Calculated properties

4H-SiC(000-1) with one H per top C atom, after an uptake of 4.1 H nm⁻², reaction H(g) → H(surface), cell area 0.98 nm² / r2SCAN+rVV10 (remark: this method missed its lab check on metals; a rebuilt layer, which a real surface needn't reach; on the hexagonally stacked one of this polytype's two terraces) / mean differential reaction energy over the range from zero to this coverage -2.00 eV